Calculated properties

According to r2SCAN, Tl2CdGeTe4 (space group I-42m) has a net spin moment of 0.00 μB/atom.
At the rev-vdW-DF2 level, Ti3Re2Cd (space group P4/mmm) shows a net spin moment of 0.00 μB/atom.
At the r2SCAN level, Ti5FeCo6 (space group Immm) shows a net spin moment of 0.76 μB/atom.
At the r2SCAN level, Li4BaPb8 (space group I4/mmm) shows a net spin moment of 0.00 μB/atom.
At the r2SCAN+rVV10 level, InGa3Te4 (space group P63mc) shows a net spin moment of 0.00 μB/atom.
At the r2SCAN0 level, Sc4GeTe4 (space group C2/m) shows a net spin moment of 0.00 μB/atom.
According to r2SCAN+rVV10, HgIn4Te3 (space group I-42m) has a net spin moment of 0.00 μB/atom.
According to r2SCAN, Ti5N4 (space group I4/m) (remark: the magnetic order is undecided) has a net spin moment of 0.00 μB/atom.
At the r2SCAN level, AgAuCd2 (space group Fm-3m) shows a net spin moment of 0.00 μB/atom.
According to r2SCAN, AlB2-type yttrium diboride (space group P6/mmm) has a net spin moment of 0.00 μB/atom.
At the r2SCAN level, Li3YBi2 (space group P-3m1) shows a net spin moment of 0.00 μB/atom.
At the r2SCAN+rVV10 level, CsSm2CuSe4 (space group Cmcm) (remark: 4f moments left out) shows a net spin moment of 0.00 μB/atom.
At the r2SCAN level, FeB-type zirconium monogermanide shows a net spin moment of 0.00 μB/atom.
At the r2SCAN level, beta-K2SO4-type rubidium tetrabromozincate shows a net spin moment of 0.00 μB/atom.
At the r2SCAN level, YHf4N4 (space group I4/m) shows a net spin moment of 0.00 μB/atom.
According to r2SCAN, ZrFe3 (space group P63/mmc) has a net spin moment of 1.51 μB/atom.
According to r2SCAN, Zn2SnSiAs4 (space group I-4) has a net spin moment of 0.00 μB/atom.
At the r2SCAN level, Ti3Ru4Si (space group P4/mmm) shows a net spin moment of 0.00 μB/atom.
According to r2SCAN, KDyO2 (space group R-3m) (remark: 4f moments left out) has a net spin moment of 0.00 μB/atom.
According to r2SCAN, Sc3As2Se (space group Immm) has a net spin moment of 0.00 μB/atom.
According to r2SCAN, Ba3MgRe2O9 (space group P-3m1) has a net spin moment of 0.00 μB/atom.
At the r2SCANh level, BiGaO3 (space group R3c) shows a net spin moment of 0.00 μB/atom.
According to r2SCAN+D4, CdSb4Te7 (space group P-3m1) has a net spin moment of 0.00 μB/atom.
According to PBEsol, Na2PdP (space group Cmcm) has a net spin moment of 0.00 μB/atom.